* C diffusion along the Σ9 (114)[1-10] symmetric tilt grain boundary in fcc Ir: r2SCAN meta-GGA (remark: this method missed its lab check) Ea along [1-10], with any defect formation energy included 0.77 eV, Ea along [22-1], with any defect formation energy included 2.33 eV, activation energy difference relative to bulk diffusion, along the easiest direction -0.77 eV, effective boundary activation energy with segregation, Qgb + E_seg, minus the bulk activation energy (lowest-Q direction) -2.60 eV
* fluorinated monoclinic HfO2(-111), with 18.3 F per nm², surface Hf atom (bonded to 3 O, 4 F and H; 2.1 Å below the adsorbate-free surface's top heavy atom) beside intact adsorbed SiH2(NHtBu)2, coverage 0.76 per nm²: r2SCAN on r2SCAN+rVV10 geometries (remark: the surface is metastable, as it has a lower form; a bond of the surface opens; less sure, as electrons probably drifted into a level that the hole pulls down) Bader charge on core-ionised Hf, counting the hole's positive charge 2.73 e
* the aqueous conversion of [Y(HSO4)(H2O)8]²⁺ (tricapped trigonal prismatic, singlet, ligand bound by 1 sulfuryl O, protonated at sulfuryl O) to [Y(HSO4)(H2O)7]²⁺ (dodecahedral, singlet, ligand bound by 1 sulfuryl O, protonated at sulfuryl O), balanced by liquid water; ligand, in any protonation state: sulfate: r2SCAN-D4/SMD//B3LYP-D4 with no outer waters (remark: not checked against measurements) Gibbs energy change under standard-state conditions at 25 °C -13.4 kJ/mol
* GaSb (F-43m) with a substitutional silicon concentration of 1.1×10²¹ cm⁻³ (6.25% of the gallium sublattice), periodically repeated neutral impurity, at the pure host's r2SCAN+rVV10 lattice constants, SOC not included: LAK on r2SCAN geometries (remark: not checked against measurements) L-valley offset from the conduction band edge in the undoped material 0.132 eV, conduction valley shift (EL − Ec)_doped − (EL − Ec)_undoped 0.047 eV, EΔ − E_CBM (undoped, valley at k = 0.81 kX) 0.467 eV, Δ-valley shift with respect to the CB edge due to doping (valley at 0.81 of Γ→X) 0.059 eV
* B dopant at a symmetric tilt grain boundary in bcc W (Σ17, boundary plane (530), rotation axis [001]), at interstitial sites, 1.14 atoms nm⁻² of solute: r2SCAN + Landauer transport (remark: this method missed its lab check on pure metals' clean boundaries; may not be converged) change in specific resistance relative to the clean grain boundary -0.15 fΩ m², areal resistance 1.40 fΩ m², mean electron reflectivity 53.9 %, Landauer–Büttiker conductance per unit area 0.3864 ×10¹⁵ S/m²
* interfacial diffusion of Ar at the Ru(0001)/TiN(111) coincidence interface with Ti-terminated TiN, commensurate 16:13 interface supercell, rotated 13.9°, TiN strained 0.3%/0.3%: RPBE (remark: the same calculation in r2SCAN missed its lab check; an idealized interface) migration energy of the substitutional argon–ruthenium vacancy complex along [2-1-10] 3.04 eV, migration energy of the substitutional argon–ruthenium vacancy complex along [01-10] 3.04 eV
* cubic trimolybdenum silicide (Mo3Si) (space group Pm-3n), self-supporting film (orientation (100), thickness 1.16 nm), 9-layer slab, Mo/Si-terminated on both sides: RPBE on rescaled r2SCAN geometries electronic density of states at the Fermi energy, N(EF) 0.614 states/(eV atom)
* interstitial H in amorphous In-Ga-Zn-O with an In:Ga:Zn atomic ratio of 5:1:6, 162-atom model no. 7: r2SCAN + transition-state theory (remark: a learned potential made the glass; the activation energy is too high, to judge by measurements) log D (base 10, D in cm²/s) at 200 °C with EF pinned at the CBM and trapping in the -1 charge state -12.9
* hexagonal titanium silicon carbide (Ti3SiC2) (space group P6_3/mmc), H at an interstitial site, alternative local-minimum site for H (3 Ti, 3 Si, 1 C neighbours), 2.03 Å from the nearest ideal Si position: r2SCAN meta-GGA net Bader charge of hydrogen -0.48 e, H Bader volume 4.5 Å³
* SiIOCH(CH3)2* fragmentation step giving CH3CH(CH3)O* + SiI* on a Ti5Si3(0001) slab with an Si/Ti mixed termination: r2SCAN+rVV10//rev-vdW-DF2 (remark: not checked against measurements; run without spin, with rev-vdW-DF2's change with spin added; the program warned about an electronic state) reaction energy relative to isolated adsorbed species, without coadsorbate interactions -0.77 eV
* cubic yttrium oxide, Ca on the Y site paired with Zr on the Y site, charge -1, spin 1/2, on the Y site with 6 O at a mean 2.28 Å and the Y site with 6 O at a mean 2.28 Å, about C1 symmetry, nucleus: O with 1 Zr at 2.15 Å and 3 Y at 2.24 to 2.34 Å, 2.15 Å from the atom with the most spin: DD-PBE0 on HSE06 geometries ¹⁷O isotropic hyperfine coupling constant -13.8 MHz, anisotropic ¹⁷O hyperfine coupling constant b (A∥ = a + 2b) -5.22 MHz, ¹⁷O nuclear quadrupole coupling e²Qq/h -1.00 MHz, Voronoi spin population of the atom 0.081 electrons
* amorphous In-Ga-Zn-O (In:Ga:Zn = 1:2:1), O atom (bonded to 1 In, 1 Ga and 2 Zn; 3.25 Å from the defect) at interstitial H (charge -1; as H on metal; nearest metals Zn at 1.6 Å, Ga at 1.9 Å, Ga at 3.0 Å, Ga at 3.1 Å and Ga at 3.2 Å): LAK on r2SCAN geometries (remark: such values missed their lab check; a learned potential made the glass; usually not the lowest form at this charge) ¹⁷O NMR quadrupolar coupling parameter C_Q -2.60 MHz
* β-silicon nitride, Mg on the Si site paired with a Si-on-N antisite, charge 0, spin 1/2, on the N site with 3 Si at a mean 1.73 Å, about Cs symmetry, nucleus: N with 3 Si at 1.72 to 1.76 Å, 1.76 Å from the atom with the most spin, mean of 2 alike: PBEsol on HSE06 geometries isotropic ¹⁴N hfcc 16.3 MHz, ¹⁴N anisotropic hyperfine constant b (A∥ = a + 2b) 2.18 MHz, e²Qq/h (¹⁴N) -1.99 MHz, Voronoi spin population of the atom 0.047 electrons
* amorphous In-Ga-Zn-O (In:Ga:Zn = 1:1:4), O atom (bonded to 1 In, 1 Ga and 2 Zn; 3.05 Å from the defect) at an O vacancy with one H 3.0 Å away (charge -1; as H on metal; the missing O was bonded to 1 In and 2 Zn; the metals nearest to the vacant site are In at 1.5 Å, Zn at 1.7 Å, Zn at 2.6 Å, Ga at 3.1 Å and Zn at 3.1 Å): r2SCAN meta-GGA (remark: not checked against measurements; a learned potential made the glass; metals trap two of the electrons, and in HSE06 such forms are almost never as stable as charge +1; without the cell's charged background, about 0.2 eV higher per unit of positive charge; with the core hole its sign may differ) initial-state ΔBE(O 1s) vs. the O mean in the defect-free film 0.60 eV, O 1s binding energy shift in the initial-state approximation, relative to the same atom without the defect -0.14 eV
* amorphous InGaZnO4 with 6.9 OH per nm², band of the symmetric Al-C stretch of CH3 bonded to Al (mixed with the rock of CH3 bonded to Al; one mode per cell) at the reacting site before the step O-H* + O-AlMe2* → (O)2AlMe* + CH4 (earlier: AlMe3 monomer binds at O-H and loses Me as CH4), 1.2 nm² cell: r2SCAN+rVV10 (remark: not checked against measurements; one small patch, and a learned potential made the glass; noisy force constants) infrared intensity per cell for polarization perpendicular to the surface 0.8 km/mol
* 3C-silicon carbide (space group F-43m), Pt on the Si site, 3C polytype, charge -1, spin 3/2, about Td symmetry, nucleus: Pt with 4 C at 2.07 Å, part of the defect and with the most spin: PBEsol on HSE06 geometries (remark: transition-metal guests' couplings missed their lab check; much of the isotropic part may be the PAW potential's error; the orbital term is left out, and may be large) A_iso(¹⁹⁵Pt) -192 MHz